Formula & Space group & Case & Functional & Remark & Result & experiment \\
\hline
SrTiO$_3$ crystallized in a perovskite lattice & - & (001) film at +2% biaxial strain, space group Ima2, pseudocubic axes a ≤ b & DFT (LDA) & not checked against measurements & a-axis lattice constant 3.931 Å; b-axis lattice constant 3.931 Å; unit cell parameter c 3.798 Å; volume per formula unit 58.68 Å^3; average bond angle at anions shared by neighboring octahedra 168.0 deg & - \\
antimony-doped zinc blende AlN, 16.7 at.% on the cation sublattice & - & 0 GPa, Al$_{40}$Sb$_8$N$_{48}$ quasirandom supercell, single configuration & DFT-PBEsol & not checked against measurements & a-axis lattice constant 4.501 Å & - \\
perovskite SrTiO3 with 1 Zr for Ti in 4 formula units & - & (111) film at 0% biaxial strain, space group P1, pseudocubic axes a ≤ b ≤ c & DFT (LDA) & not checked against measurements; for one orientation of the dopants & a-axis lattice constant 3.893 Å; b-axis lattice constant 3.896 Å; unit cell parameter c 3.940 Å; volume per formula unit 59.75 Å^3; average bond angle at anions shared by neighboring octahedra 165.6 deg; largest departure of a unit-cell angle from 90° 0.4 deg & - \\
wurtzite GaN with In on 16.7% of the cation sites & - & (0001) film at 0% biaxial strain, one quasi-random Ga40In8N48 cell & DFT-PBEsol & not checked against measurements & a-axis lattice constant 3.241 Å; c lattice parameter 5.271 Å & - \\
HfO$_2$:Al (Pca2₁, 6.25% cation-site substitution, 1.56% of O sites vacant for charge balance) & - & (111) layer biaxially strained by +1%, one Hf$_{30}$Al$_2$O$_{63}$ quasirandom cell, no configurational averaging & DFT (LDA) & not checked against measurements & a-axis lattice constant 5.193 Å; b lattice parameter 4.970 Å; c lattice parameter 4.993 Å & - \\
Ca-Nb co-doped wurtzite GaN with 4.17% Ca and 2.08% Nb on the cation sites & - & 0 GPa, Ga$_{45}$Ca$_2$NbN$_{48}$ quasirandom supercell, single configuration & hybrid DFT (HSE06) & not checked against measurements & a-axis lattice constant 3.216 Å; c lattice parameter 5.206 Å & - \\
AlN with 33.3% cation-site Lu doping in the layered-hexagonal (h-BN-type) phase, layers held planar & - & Al$_{32}$Lu$_{16}$N$_{48}$ SQS supercell, one configuration, coherent with wurtzite (0001) at +1% biaxial strain & DFT (r2SCAN) & not checked against measurements & a-axis lattice constant 3.349 Å; c lattice parameter 4.659 Å & - \\
Hf$_{0.5}$Zr$_{0.5}$O$_2$:La (Pca2₁, 6.25% cation-site substitution, 1.56% of O sites vacant for charge balance) & - & (111) layer biaxially strained by +2%, one Hf$_{15}$Zr$_{15}$La$_2$O$_{63}$ quasirandom cell, no configurational averaging & DFT (r2SCAN) & not checked against measurements & a-axis lattice constant 5.342 Å; b lattice parameter 5.123 Å; c lattice parameter 5.155 Å & - \\
zincblende Al$_{0.67}$Sc$_{0.33}$N containing substitutional Ca (4.17 at.%, cation basis) and O (4.17 at.%, anion basis) & - & 0 GPa, Al$_{30}$Sc$_{16}$Ca$_2$N$_{46}$O$_2$ quasirandom supercell, single configuration & DFT (LDA) & not checked against measurements & a-axis lattice constant 4.525 Å & - \\
Al3Sc & Pm-3m & L12 structure & DFT-PBEsol & - & cell parameter a 4.073 Å & a = 4.1 Å (Cu3Au type) \\
Gd,Si-codoped polar orthorhombic (Pca2_1) Hf$_{0.5}$Zr$_{0.5}$O$_2$ with Gd on 6.25% and Si on 3.12% of the cation sites and compensating vacancies on 1.56% of the O sites & - & 0 GPa, Zr$_{15}$Hf$_{14}$Gd$_2$SiO$_{63}$ quasirandom supercell, single configuration & DFT (LDA) & not checked against measurements & a-axis lattice constant 5.202 Å; b lattice parameter 5.017 Å; c lattice parameter 5.041 Å & - \\
Mg-Si co-doped wurtzite GaN with 25% Mg and 25% Si on the cation sites & - & 0 GPa, Ga$_{24}$Mg$_{12}$Si$_{12}$N$_{48}$ quasirandom supercell, single configuration & DFT-PBEsol & not checked against measurements & a-axis lattice constant 3.167 Å; c lattice parameter 5.102 Å & - \\
polar orthorhombic (Pca2_1) Hf$_{0.5}$Zr$_{0.5}$O$_2$, Nb on 12.5% of cation sites, compensating cation vacancies on 3.12% of cation sites & - & 0 GPa, Zr$_{14}$Hf$_{13}$Nb$_4$O$_{64}$ quasirandom supercell, single configuration & r2SCAN+rVV10 & not checked against measurements & a-axis lattice constant 5.247 Å; b lattice parameter 5.012 Å; c lattice parameter 5.054 Å & - \\
Al$_{0.67}$Sc$_{0.33}$N in the sodium chloride structure with Ca occupying 12.5% of the cation positions and 4.17% of the N positions left vacant to balance the charge & - & 0 GPa, Al$_{26}$Sc$_{16}$Ca$_6$N$_{46}$ quasirandom supercell, single configuration & DFT (LDA) & not checked against measurements & a-axis lattice constant 4.297 Å & - \\
polar orthorhombic (Pca21) HfO2 with Er on 18.8% of the cation sites and compensating vacancies on 4.69% of the O sites & - & stress-free, one quasi-random Hf26Er6O61 cell & r2SCAN+rVV10 & not checked against measurements; the polar phase is strongly distorted & a-axis lattice constant 5.201 Å; b lattice parameter 5.091 Å; c lattice parameter 5.115 Å & - \\
L12 Zr$_3$Al & - & - & RPBE & - & cell parameter a 4.4136 Å & a = 4.373 Å (L1_2) \\